Relaxed structures from a DFT study of Be on Zn's site in MgZnO2 (Pmc21)

They can include metastable forms and reference structures, such as a clean host or a free molecule. Learned potentials proposed many of the starting structures, and made any amorphous part.

A periodic cell (BeMg16O32Zn15), relaxed in r2SCAN:
64
Lattice="-6.5291 5.614 5.1527 -6.5291 5.614 -5.1527 -6.5291 -5.614 5.1527" pbc="T T T"
Mg -6.491 4.712 -2.571
O -4.899 3.74 -1.984
O -8.13 3.774 -2.007
O -9.759 6.525 -1.984
Mg -6.531 0.946 -0.006
Mg -3.266 0.947 -0.006
Zn -4.899 3.748 0.01
Zn -8.15 3.753 -0.008
Mg -9.786 6.56 0
Zn -11.428 9.361 -0.013
Mg -13.032 0.985 0.073
Mg -9.823 0.985 0.072
Zn -11.427 3.705 0.056
O -8.154 1.868 0.588
O -4.898 1.859 0.589
O -13.064 4.686 0.605
O -9.791 4.687 0.605
O -6.528 4.741 0.58
O -11.427 7.47 0.568
O -13.054 10.32 0.61
O -11.427 1.868 0.832
Be -11.427 1.88 2.536
Mg -6.528 -0.972 2.569
Mg -3.268 -0.972 2.57
Mg -9.836 -0.902 2.582
Zn -14.63 1.867 2.581
Zn -8.225 1.867 2.581
Zn -4.899 1.863 2.584
Mg -13.033 4.585 2.576
Mg -9.821 4.585 2.577
Mg -6.537 4.688 2.571
Zn -14.684 7.474 2.581
Zn -11.427 7.474 2.566
O -8.195 -1.84 3.145
O -12.848 1.037 3.09
O -10.007 1.037 3.089
O -11.427 3.506 3.077
O -4.898 3.763 3.144
O -4.899 -1.864 3.213
O -6.567 0.911 3.169
O -14.701 3.751 3.166
O -8.154 3.751 3.166
O -13.047 6.482 3.166
O -9.807 6.482 3.166
O -16.326 6.552 3.24
Zn -8.177 -1.861 5.144
Mg -13.024 0.995 5.09
Mg -9.832 0.996 5.09
Zn -11.428 3.703 5.085
Mg -6.54 0.945 5.153
Zn -14.705 3.751 5.16
Zn -8.151 3.751 5.16
O -8.172 -3.746 5.741
O -9.799 -0.873 5.733
O -14.673 1.852 5.729
O -8.182 1.852 5.729
O -13.037 4.679 5.735
O -9.818 4.679 5.736
O -11.427 1.865 5.781
O -16.331 4.706 5.763
Mg -9.789 -0.926 7.725
Zn -14.7 1.86 7.734
Zn -11.428 1.87 7.747
O -13.058 0.938 8.394

A periodic cell (BeMg16O32Zn15, charge +2), relaxed in r2SCAN with forces of up to 0.19 eV/Å left:
64
Lattice="-6.5291 5.614 5.1527 -6.5291 5.614 -5.1527 -6.5291 -5.614 5.1527" pbc="T T T"
Mg -6.433 4.56 -2.596
O -8.124 3.793 -2.025
O -9.795 6.496 -1.952
O -4.899 3.614 -1.94
Mg -6.521 0.942 -0.063
Mg -3.278 0.942 -0.064
Mg -13.033 1.005 0.049
Mg -9.823 1.005 0.049
Zn -4.899 3.715 0.042
Zn -11.428 3.782 0.012
Zn -8.156 3.789 -0.043
Mg -13.076 6.555 0.03
Mg -9.782 6.555 0.03
Zn -11.429 9.36 -0.024
O -4.899 1.827 0.612
O -8.15 1.875 0.58
O -13.078 4.681 0.606
O -9.78 4.681 0.607
O -6.524 4.72 0.606
O -11.429 7.478 0.551
O -13.042 10.351 0.618
O -11.428 1.923 0.81
Zn -15.087 2.087 2.436
Be -11.428 2.099 2.394
Zn -7.776 2.085 2.438
Mg -6.533 -0.974 2.533
Mg -3.265 -0.974 2.533
Zn -11.429 7.4 2.535
Mg -9.893 -1.055 2.556
Zn -4.901 1.86 2.591
Mg -13.056 4.606 2.564
Mg -9.801 4.607 2.565
Mg -16.345 4.746 2.598
Mg -6.512 4.746 2.595
Zn -14.689 7.493 2.559
O -8.203 -1.822 3.127
O -11.428 3.546 3.057
O -4.9 3.759 3.141
O -13.076 6.484 3.129
O -9.781 6.484 3.128
O -4.899 -1.811 3.2
O -12.195 0.816 3.246
O -10.651 0.813 3.248
O -6.535 0.881 3.201
O -14.719 3.78 3.181
O -8.137 3.78 3.18
O -16.327 6.595 3.235
Zn -8.174 -1.825 5.109
Zn -11.428 3.734 5.096
Mg -12.981 0.983 5.23
Mg -9.875 0.982 5.23
Zn -14.714 3.766 5.185
Zn -8.144 3.766 5.185
O -8.179 -3.74 5.732
O -14.655 1.858 5.695
O -8.202 1.859 5.695
O -13.048 4.694 5.705
O -9.809 4.695 5.705
O -9.804 -0.895 5.762
O -11.428 1.925 5.836
O -16.345 4.737 5.77
Zn -14.697 1.878 7.711
Zn -11.428 1.932 7.794
O -13.058 0.98 8.387

A periodic cell (BeMg40O80Zn39), relaxed in r2SCAN:
160
Lattice="13.0582 0 0 6.5291 5.614 -10.3053 6.5291 11.228 5.1527" pbc="T T T"
Be 8.16 7.494 -7.766
Mg 6.568 4.719 -7.721
Mg 9.755 4.719 -7.721
Mg 13.049 4.666 -7.729
Mg 16.33 4.666 -7.728
Zn 11.352 7.483 -7.72
Zn 14.685 7.481 -7.72
Zn 18.02 7.483 -7.719
Mg 9.763 10.198 -7.731
Mg 19.615 10.197 -7.73
Mg 13.054 10.265 -7.724
Mg 16.325 10.265 -7.724
O 6.738 6.653 -7.215
O 9.58 6.652 -7.214
O 21.219 9.12 -7.227
O 13.019 6.542 -7.131
O 16.355 6.542 -7.131
O 11.423 9.36 -7.134
O 14.689 9.363 -7.132
O 17.955 9.361 -7.133
O 13.055 12.14 -7.121
O 16.325 12.141 -7.12
O 19.604 12.088 -7.131
O 22.835 12.089 -7.131
Zn 8.164 3.752 -5.154
Mg 6.57 6.607 -5.214
Mg 9.751 6.607 -5.213
Mg 13.047 6.571 -5.153
Mg 16.33 6.57 -5.152
Zn 8.158 9.32 -5.216
Mg 19.592 12.174 -5.158
Mg 22.847 12.174 -5.157
Zn 4.905 3.758 -5.148
Zn 11.421 3.757 -5.148
Zn 14.691 3.75 -5.149
Zn 11.421 9.36 -5.145
Zn 14.686 9.359 -5.142
Zn 17.951 9.36 -5.146
Mg 13.056 12.182 -5.148
Mg 16.325 12.182 -5.147
Zn 14.69 14.968 -5.135
Zn 17.949 14.973 -5.141
Zn 21.218 14.97 -5.148
Zn 24.487 14.972 -5.139
O 6.536 4.735 -4.582
O 9.791 4.735 -4.58
O 11.402 7.467 -4.585
O 14.688 7.47 -4.57
O 17.976 7.467 -4.588
O 9.768 10.297 -4.569
O 19.608 10.296 -4.571
O 11.42 13.084 -4.56
O 14.691 13.083 -4.556
O 17.962 13.085 -4.562
O 21.22 13.086 -4.562
O 13.061 4.698 -4.54
O 16.321 4.698 -4.54
O 8.161 7.485 -4.527
O 13.052 10.309 -4.539
O 16.322 10.309 -4.539
O 13.059 15.929 -4.539
O 16.32 15.93 -4.539
O 19.587 15.923 -4.546
O 22.85 15.922 -4.546
Zn 4.889 1.866 -2.551
Zn 8.163 1.87 -2.562
Zn 11.435 1.866 -2.552
Zn 14.692 1.865 -2.572
Mg 6.53 4.676 -2.598
Mg 9.792 4.676 -2.597
Mg 13.063 4.651 -2.563
Mg 16.316 4.651 -2.562
Zn 8.159 7.497 -2.555
Zn 11.415 7.481 -2.585
Zn 14.686 7.487 -2.576
Zn 17.962 7.481 -2.589
Mg 9.787 10.276 -2.587
Mg 13.054 10.277 -2.564
Mg 16.326 10.276 -2.564
Mg 19.594 10.277 -2.589
Zn 11.439 13.12 -2.568
Zn 14.696 13.1 -2.562
Zn 17.949 13.122 -2.569
Zn 21.224 13.103 -2.571
O 4.905 3.758 -1.993
O 8.161 3.762 -2
O 11.417 3.758 -1.993
O 6.527 6.535 -1.962
O 9.792 6.535 -1.96
O 13.053 6.531 -1.977
O 16.323 6.532 -1.979
O 8.161 9.384 -1.967
O 11.417 9.367 -1.989
O 14.69 9.369 -1.985
O 17.964 9.366 -1.99
O 9.803 12.155 -1.973
O 13.058 12.151 -1.96
O 16.33 12.15 -1.96
O 19.583 12.156 -1.975
O 11.455 15.02 -1.99
O 14.691 14.982 -1.986
O 17.926 15.021 -1.989
O 21.219 14.993 -1.988
O 14.69 3.736 -1.944
Mg 6.524 0.956 0.008
Mg 9.798 0.956 0.01
Zn 4.905 3.748 0
Zn 8.163 3.749 -0.003
Zn 11.419 3.748 -0.001
Mg 6.53 6.572 0.008
Mg 9.794 6.573 0.011
Mg 13.058 6.561 0.001
Mg 16.324 6.56 -0.001
Zn 8.165 9.371 0.024
Zn 11.423 9.358 0.009
Zn 14.695 9.356 0.008
Zn 17.965 9.358 0.007
Mg 9.799 12.188 0.003
Mg 13.059 12.19 0.014
Mg 16.327 12.189 0.015
Mg 19.587 12.188 0
Mg 3.234 0.979 0.075
Mg 13.089 0.979 0.076
Zn 14.688 3.704 0.056
O 4.895 1.865 0.597
O 8.161 1.863 0.592
O 11.428 1.866 0.597
O 3.264 4.686 0.603
O 6.532 4.698 0.609
O 9.792 4.698 0.609
O 13.058 4.687 0.604
O 8.162 7.483 0.597
O 11.432 7.474 0.594
O 14.691 7.469 0.584
O 17.951 7.473 0.592
O 9.801 10.323 0.629
O 13.06 10.312 0.607
O 16.327 10.311 0.608
O 19.585 10.324 0.629
O 11.425 13.103 0.602
O 14.693 13.1 0.597
O 17.961 13.102 0.601
O 21.221 13.093 0.595
O 1.632 1.868 0.835
Zn 4.88 7.461 2.581
Zn 8.161 7.485 2.589
Zn 11.443 7.461 2.583
Zn 14.691 7.46 2.572
Mg 6.527 10.281 2.609
Mg 9.797 10.28 2.608
Mg 13.059 10.262 2.581
Mg 16.323 10.263 2.583
O 14.691 9.345 3.163
O 17.952 9.35 3.174
O 8.162 9.367 3.18
O 11.43 9.35 3.173
O 13.056 12.139 3.185
O 16.325 12.139 3.186
O 9.781 12.156 3.24
O 19.602 12.157 3.24

A periodic cell (BeMg16O32Zn15), relaxed in HSE06:
64
Lattice="-6.5291 5.614 5.1527 -6.5291 5.614 -5.1527 -6.5291 -5.614 5.1527" pbc="T T T"
Mg -6.484 4.713 -2.575
O -4.899 3.736 -1.98
O -8.128 3.776 -2.005
O -9.758 6.53 -1.987
Mg -6.53 0.945 -0.006
Mg -3.267 0.945 -0.006
Zn -4.899 3.745 0.011
Zn -8.149 3.752 -0.009
Mg -9.785 6.558 -0.001
Zn -11.427 9.357 -0.013
Mg -13.034 0.982 0.075
Mg -9.822 0.982 0.075
Zn -11.427 3.708 0.06
O -8.154 1.869 0.589
O -4.898 1.86 0.591
O -13.066 4.683 0.601
O -9.79 4.684 0.602
O -6.527 4.737 0.577
O -11.428 7.469 0.57
O -13.053 10.314 0.606
O -11.427 1.87 0.837
Be -11.428 1.877 2.538
Mg -6.529 -0.968 2.569
Mg -3.268 -0.969 2.57
Mg -9.841 -0.901 2.578
Zn -14.632 1.875 2.577
Zn -8.223 1.875 2.577
Zn -4.899 1.866 2.584
Mg -13.035 4.583 2.574
Mg -9.82 4.583 2.574
Mg -6.535 4.689 2.572
Zn -14.685 7.477 2.582
Zn -11.428 7.474 2.566
O -8.197 -1.838 3.147
O -12.852 1.042 3.087
O -10.004 1.042 3.087
O -11.428 3.501 3.082
O -4.899 3.761 3.147
O -4.899 -1.863 3.217
O -6.568 0.916 3.166
O -14.702 3.752 3.168
O -8.153 3.753 3.168
O -13.047 6.483 3.164
O -9.808 6.484 3.163
O -16.327 6.555 3.239
Zn -8.177 -1.862 5.144
Mg -13.018 0.994 5.093
Mg -9.836 0.994 5.092
Zn -11.427 3.698 5.09
Mg -6.541 0.944 5.152
Zn -14.704 3.748 5.16
Zn -8.152 3.748 5.16
O -8.172 -3.745 5.741
O -9.8 -0.877 5.73
O -14.671 1.852 5.73
O -8.184 1.852 5.73
O -13.038 4.675 5.733
O -9.817 4.675 5.733
O -11.427 1.867 5.789
O -16.331 4.7 5.759
Mg -9.791 -0.925 7.725
Zn -14.699 1.863 7.734
Zn -11.427 1.874 7.751
O -13.056 0.941 8.392

A periodic cell (BeMg16O32Zn15, charge +1, net moment 1 μB), relaxed in HSE06:
64
Lattice="-6.5291 5.614 5.1527 -6.5291 5.614 -5.1527 -6.5291 -5.614 5.1527" pbc="T T T"
Mg -6.534 4.528 -2.62
O -8.172 3.711 -1.997
O -4.894 3.75 -1.978
O -9.81 6.514 -1.972
Mg -6.516 0.936 -0.022
Mg -3.266 0.946 0
Mg -9.791 0.959 0.034
Zn -8.149 3.737 0
Zn -4.899 3.747 0.018
Zn -11.42 3.755 0.02
Mg -13.068 6.552 0.01
Mg -9.804 6.564 0.016
Zn -11.409 9.353 -0.017
Mg -13.02 0.994 0.069
O -8.145 1.852 0.584
O -4.896 1.86 0.589
O -13.054 4.675 0.606
O -9.781 4.686 0.608
O -6.533 4.689 0.641
O -11.439 7.478 0.582
O -13.044 10.323 0.595
O -11.379 1.891 0.854
Be -10.989 2.118 2.379
Zn -14.827 1.944 2.53
Mg -6.526 -0.964 2.552
Mg -3.275 -0.983 2.567
Mg -9.838 -0.887 2.568
Zn -8.132 1.893 2.558
Zn -4.931 1.87 2.571
Mg -13.015 4.582 2.568
Mg -9.762 4.662 2.576
Mg -6.516 4.682 2.624
Zn -14.691 7.426 2.564
Zn -11.418 7.475 2.57
O -11.352 3.512 3.048
O -8.196 -1.806 3.145
O -9.978 1.093 3.061
O -4.906 -1.872 3.197
O -6.557 0.906 3.177
O -4.877 3.749 3.151
O -14.694 3.765 3.162
O -8.146 3.752 3.171
O -16.339 6.547 3.218
O -13.036 6.479 3.153
O -9.8 6.518 3.183
O -13.332 0.795 3.259
Zn -8.173 -1.836 5.13
Mg -9.832 0.999 5.087
Zn -11.411 3.7 5.097
Zn -8.153 3.747 5.153
Zn -14.703 3.754 5.162
Mg -13.085 0.951 5.286
O -8.163 -3.73 5.732
O -9.801 -0.869 5.716
O -8.183 1.855 5.719
O -13.024 4.664 5.711
O -9.81 4.674 5.733
O -14.714 1.874 5.773
O -11.446 1.856 5.751
O -16.327 4.705 5.758
Mg -9.793 -0.918 7.708
Zn -11.42 1.875 7.733
Zn -14.705 1.9 7.771
O -13.05 0.956 8.385

A periodic cell (BeMg16O32Zn15, charge +1, net moment 1 μB), relaxed in HSE06 with forces of up to 0.14 eV/Å left:
64
Lattice="-6.5291 5.614 5.1527 -6.5291 5.614 -5.1527 -6.5291 -5.614 5.1527" pbc="T T T"
Mg -6.481 4.681 -2.575
Mg -9.751 4.68 -2.521
O -4.898 3.722 -1.969
O -8.117 3.76 -1.995
O -9.748 6.553 -1.971
Mg -6.53 0.957 -0.006
Mg -3.267 0.957 -0.006
Zn -11.427 3.728 0.004
Zn -8.125 3.744 -0.008
Zn -4.899 3.74 0.02
Mg -9.785 6.581 0.004
Zn -11.428 9.354 -0.014
Mg -13.057 0.966 0.074
Mg -9.798 0.966 0.074
O -8.153 1.87 0.594
O -4.898 1.853 0.596
O -13.064 4.683 0.562
O -9.791 4.683 0.562
O -6.523 4.733 0.593
O -11.428 7.473 0.584
O -13.052 10.309 0.611
O -11.427 1.875 0.822
Be -11.428 1.717 2.5
Mg -13.112 4.633 2.519
Mg -9.743 4.634 2.519
Mg -9.845 -0.933 2.578
Mg -6.574 -0.934 2.632
Zn -14.628 1.871 2.574
Zn -8.226 1.871 2.574
Zn -4.898 1.863 2.585
Mg -16.328 4.676 2.582
Mg -6.527 4.676 2.582
Zn -14.692 7.476 2.58
Zn -11.427 7.471 2.571
O -11.427 3.422 2.794
O -4.898 -1.866 3.136
O -12.837 1.013 3.077
O -10.018 1.013 3.077
O -8.209 -1.854 3.158
O -6.577 0.939 3.182
O -14.694 3.746 3.172
O -8.16 3.746 3.172
O -4.898 3.752 3.154
O -16.324 6.546 3.246
O -13.05 6.479 3.165
O -9.804 6.479 3.165
Zn -8.2 -1.869 5.145
Mg -13.026 0.976 5.085
Mg -9.829 0.975 5.085
Mg -6.541 0.967 5.156
Zn -14.719 3.738 5.161
Zn -8.136 3.738 5.161
Zn -11.428 3.745 5.59
O -8.173 -3.744 5.747
O -9.803 -0.881 5.745
O -14.66 1.853 5.733
O -8.195 1.853 5.733
O -11.427 1.862 5.772
O -16.332 4.695 5.763
O -13.067 4.694 5.772
O -9.788 4.694 5.772
Zn -14.692 1.862 7.733
Zn -11.427 1.816 7.779
O -13.06 0.932 8.398

A periodic cell (BeMg16O32Zn15, charge +2), relaxed in HSE06:
64
Lattice="-6.5291 5.614 5.1527 -6.5291 5.614 -5.1527 -6.5291 -5.614 5.1527" pbc="T T T"
Mg -6.43 4.554 -2.6
O -8.12 3.792 -2.023
O -9.784 6.514 -1.963
O -4.899 3.608 -1.948
Mg -6.521 0.934 -0.057
Mg -3.279 0.934 -0.057
Zn -4.899 3.709 0.037
Zn -11.429 3.791 0.016
Zn -8.152 3.791 -0.045
Mg -13.08 6.56 0.022
Mg -9.777 6.56 0.023
Zn -11.429 9.355 -0.029
Mg -13.035 0.995 0.051
Mg -9.822 0.996 0.052
O -4.9 1.828 0.612
O -8.15 1.878 0.582
O -13.081 4.685 0.599
O -9.776 4.684 0.598
O -6.519 4.717 0.608
O -11.429 7.476 0.551
O -13.041 10.339 0.617
O -11.429 1.93 0.816
Zn -15.065 2.09 2.432
Be -11.43 2.103 2.388
Zn -7.793 2.09 2.432
Mg -6.537 -0.965 2.539
Mg -3.262 -0.965 2.539
Zn -11.428 7.394 2.533
Mg -9.897 -1.06 2.552
Zn -4.899 1.855 2.589
Mg -13.059 4.611 2.557
Mg -9.798 4.61 2.557
Mg -16.348 4.745 2.6
Mg -6.509 4.745 2.599
Zn -14.689 7.489 2.562
O -8.208 -1.823 3.129
O -11.429 3.538 3.052
O -4.899 3.754 3.142
O -13.074 6.486 3.134
O -9.783 6.486 3.134
O -4.899 -1.807 3.203
O -12.175 0.825 3.244
O -10.677 0.823 3.245
O -6.544 0.9 3.189
O -14.721 3.779 3.175
O -8.136 3.779 3.175
O -16.331 6.596 3.234
Zn -8.175 -1.823 5.108
Zn -11.429 3.729 5.104
Mg -12.975 0.98 5.247
Mg -9.882 0.98 5.247
Zn -14.706 3.763 5.179
Zn -8.151 3.763 5.179
O -8.178 -3.736 5.734
O -14.648 1.859 5.698
O -8.208 1.859 5.698
O -13.047 4.686 5.709
O -9.81 4.686 5.709
O -9.808 -0.897 5.761
O -11.428 1.926 5.85
O -16.345 4.725 5.769
Zn -14.697 1.875 7.715
Zn -11.428 1.94 7.804
O -13.055 0.982 8.386

A periodic cell (BeMg16O32Zn15, charge +2), relaxed in DD-RSH-CAM with forces of up to 0.10 eV/Å left:
64
Lattice="-6.5291 5.614 5.1527 -6.5291 5.614 -5.1527 -6.5291 -5.614 5.1527" pbc="T T T"
Mg -6.425 4.548 -2.607
O -4.899 3.612 -1.959
O -8.115 3.799 -2.024
O -9.786 6.524 -1.969
Mg -6.517 0.926 -0.056
Mg -3.282 0.926 -0.056
Mg -13.04 0.985 0.048
Mg -9.817 0.985 0.049
Zn -4.899 3.707 0.033
Zn -11.429 3.796 0.023
Zn -8.147 3.793 -0.045
Mg -9.774 6.56 0.013
Zn -11.429 9.353 -0.03
O -11.429 7.467 0.547
O -4.899 1.825 0.607
O -8.146 1.876 0.572
O -13.084 4.691 0.595
O -9.773 4.691 0.594
O -6.514 4.719 0.616
O -13.042 10.335 0.62
O -11.429 1.925 0.819
Zn -15.068 2.101 2.42
Be -11.43 2.102 2.387
Zn -7.79 2.101 2.421
Mg -9.903 -1.066 2.546
Mg -6.54 -0.955 2.543
Mg -3.259 -0.955 2.543
Mg -13.065 4.618 2.546
Mg -9.792 4.618 2.546
Zn -11.428 7.391 2.534
Zn -4.899 1.856 2.588
Mg -16.351 4.746 2.603
Mg -6.506 4.746 2.603
Zn -14.688 7.488 2.57
O -11.429 3.537 3.044
O -8.213 -1.816 3.128
O -4.9 3.758 3.142
O -13.071 6.482 3.141
O -9.786 6.482 3.141
O -4.9 -1.797 3.204
O -12.161 0.822 3.25
O -6.542 0.91 3.184
O -14.724 3.789 3.169
O -8.133 3.789 3.17
O -16.334 6.591 3.234
O -10.691 0.821 3.251
Zn -8.181 -1.821 5.108
Zn -11.428 3.722 5.114
Mg -6.554 0.946 5.166
Zn -14.701 3.76 5.177
Zn -8.157 3.76 5.177
Mg -12.969 0.973 5.264
Mg -9.887 0.973 5.264
O -8.182 -3.738 5.725
O -14.644 1.851 5.701
O -8.212 1.852 5.701
O -13.046 4.686 5.715
O -9.812 4.686 5.715
O -9.814 -0.895 5.77
O -16.344 4.721 5.773
O -11.428 1.915 5.856
Zn -14.698 1.874 7.723
Zn -11.428 1.948 7.81
O -13.052 0.977 8.386

A periodic cell (BeMg16O32Zn15), relaxed in DD-RSH-CAM:
64
Lattice="-6.5291 5.614 5.1527 -6.5291 5.614 -5.1527 -6.5291 -5.614 5.1527" pbc="T T T"
Mg -6.479 4.719 -2.577
O -4.898 3.738 -1.985
O -8.128 3.782 -2.011
O -9.757 6.533 -1.981
Mg -6.53 0.936 -0.004
Mg -3.267 0.936 -0.004
Zn -4.899 3.746 0.009
Zn -8.148 3.754 -0.01
Mg -9.785 6.55 -0.001
Zn -11.428 9.358 -0.013
Mg -13.037 0.97 0.078
Mg -9.819 0.97 0.078
Zn -11.428 3.714 0.064
O -8.154 1.866 0.58
O -4.899 1.855 0.584
O -13.067 4.683 0.607
O -9.788 4.683 0.606
O -6.526 4.733 0.584
O -11.428 7.464 0.565
O -13.053 10.31 0.611
O -11.428 1.866 0.83
Be -11.427 1.872 2.537
Mg -6.528 -0.959 2.572
Mg -3.269 -0.959 2.572
Mg -9.847 -0.895 2.575
Zn -14.636 1.882 2.57
Zn -8.219 1.882 2.57
Zn -4.899 1.866 2.58
Mg -13.039 4.59 2.572
Mg -9.816 4.591 2.571
Mg -6.534 4.697 2.575
Zn -14.686 7.475 2.58
Zn -11.428 7.471 2.565
O -8.198 -1.832 3.141
O -12.858 1.045 3.094
O -9.997 1.045 3.094
O -11.427 3.505 3.077
O -4.899 3.765 3.144
O -4.898 -1.86 3.214
O -6.568 0.919 3.172
O -14.702 3.759 3.163
O -8.153 3.759 3.163
O -13.047 6.485 3.17
O -9.808 6.485 3.17
O -16.33 6.557 3.245
Zn -8.178 -1.86 5.143
Mg -13.013 0.985 5.098
Mg -9.842 0.985 5.098
Zn -11.428 3.695 5.094
Mg -6.542 0.936 5.152
Zn -14.703 3.749 5.157
Zn -8.152 3.749 5.157
O -8.172 -3.748 5.732
O -9.8 -0.881 5.736
O -14.67 1.849 5.721
O -8.185 1.849 5.722
O -13.039 4.673 5.739
O -9.816 4.673 5.739
O -11.427 1.863 5.786
O -16.331 4.696 5.764
Mg -9.793 -0.917 7.727
Zn -14.698 1.861 7.732
Zn -11.427 1.874 7.749
O -13.054 0.944 8.397

A periodic cell (BeMg16O32Zn15, charge +1, net moment 1 μB), relaxed in DD-RSH-CAM:
64
Lattice="-6.5291 5.614 5.1527 -6.5291 5.614 -5.1527 -6.5291 -5.614 5.1527" pbc="T T T"
Mg -6.535 4.513 -2.625
O -8.17 3.712 -2.004
O -4.895 3.749 -1.987
O -9.829 6.518 -1.972
Mg -6.513 0.93 -0.025
Mg -3.268 0.936 -0.004
Mg -9.78 0.951 0.037
Zn -8.146 3.741 -0.005
Zn -4.901 3.747 0.014
Zn -11.418 3.765 0.023
Mg -9.8 6.559 0.008
Zn -11.408 9.353 -0.017
Mg -13.022 0.983 0.068
O -8.139 1.852 0.578
O -4.894 1.857 0.582
O -13.055 4.68 0.606
O -9.776 4.689 0.609
O -11.437 7.471 0.577
O -13.046 10.318 0.601
O -6.531 4.688 0.654
O -11.368 1.893 0.847
Be -10.967 2.13 2.366
Zn -14.86 1.953 2.521
Mg -6.529 -0.956 2.556
Mg -3.272 -0.97 2.57
Mg -9.845 -0.881 2.56
Zn -8.126 1.899 2.555
Zn -4.935 1.868 2.57
Mg -13.02 4.585 2.56
Mg -9.751 4.669 2.568
Mg -6.512 4.683 2.629
Zn -14.694 7.424 2.566
Zn -11.415 7.467 2.569
O -11.34 3.52 3.036
O -8.2 -1.796 3.142
O -9.967 1.106 3.055
O -4.874 3.754 3.15
O -4.904 -1.861 3.194
O -6.559 0.908 3.18
O -14.698 3.768 3.157
O -8.142 3.76 3.168
O -16.34 6.547 3.227
O -13.035 6.475 3.155
O -9.799 6.514 3.187
O -13.357 0.762 3.293
Zn -8.173 -1.835 5.128
Mg -9.839 0.994 5.087
Zn -11.411 3.695 5.099
Mg -6.541 0.937 5.158
Zn -14.697 3.75 5.163
Zn -8.159 3.745 5.152
Mg -13.086 0.942 5.319
O -8.165 -3.736 5.728
O -9.802 -0.871 5.721
O -8.188 1.848 5.714
O -13.022 4.665 5.717
O -9.813 4.674 5.738
O -14.713 1.869 5.779
O -11.449 1.85 5.757
O -16.323 4.703 5.757
Mg -9.796 -0.907 7.71
Zn -11.415 1.883 7.742
Zn -14.711 1.904 7.779
O -13.048 0.956 8.384

A periodic cell (BeMg16O32Zn15, charge +1, net moment 1 μB), relaxed in DD-RSH-CAM with forces of up to 0.28 eV/Å left:
64
Lattice="-6.5291 5.614 5.1527 -6.5291 5.614 -5.1527 -6.5291 -5.614 5.1527" pbc="T T T"
Mg -6.479 4.682 -2.581
Mg -9.745 4.693 -2.51
O -4.898 3.729 -1.978
O -8.118 3.77 -1.995
O -9.744 6.558 -1.967
Mg -6.527 0.947 -0.003
Mg -3.27 0.948 -0.002
Zn -11.427 3.712 0.003
Zn -8.125 3.742 -0.009
Zn -4.898 3.74 0.015
Mg -9.786 6.576 0
Zn -11.428 9.351 -0.013
Mg -13.059 0.952 0.07
Mg -9.796 0.952 0.07
O -4.899 1.849 0.593
O -8.151 1.862 0.588
O -13.061 4.682 0.566
O -9.793 4.682 0.566
O -6.522 4.734 0.594
O -11.428 7.466 0.582
O -13.055 10.302 0.612
O -11.427 1.847 0.791
Be -11.428 1.699 2.462
Mg -13.14 4.66 2.507
Mg -9.714 4.66 2.507
Mg -9.847 -0.932 2.571
Mg -6.58 -0.921 2.643
Zn -14.626 1.88 2.568
Zn -8.229 1.88 2.568
Zn -4.898 1.864 2.586
Mg -6.522 4.679 2.579
Zn -14.697 7.482 2.58
Zn -11.427 7.47 2.573
O -11.427 3.43 2.785
O -4.898 -1.861 3.125
O -12.832 1.013 3.074
O -10.023 1.013 3.074
O -8.208 -1.844 3.158
O -6.582 0.944 3.186
O -14.697 3.758 3.166
O -8.158 3.757 3.166
O -4.898 3.756 3.15
O -16.32 6.539 3.245
O -13.055 6.484 3.17
O -9.8 6.484 3.17
Zn -8.201 -1.872 5.144
Mg -13.017 0.974 5.088
Mg -9.838 0.974 5.088
Mg -6.54 0.962 5.152
Zn -14.712 3.737 5.162
Zn -8.143 3.737 5.162
O -8.174 -3.752 5.741
O -9.804 -0.881 5.746
O -14.659 1.846 5.727
O -8.195 1.845 5.727
Zn -11.428 3.747 5.673
O -11.427 1.858 5.789
O -16.33 4.688 5.764
O -13.072 4.697 5.794
O -9.783 4.697 5.794
Mg -9.804 -0.935 7.731
Zn -14.687 1.868 7.733
Zn -11.427 1.808 7.791
O -13.064 0.925 8.398
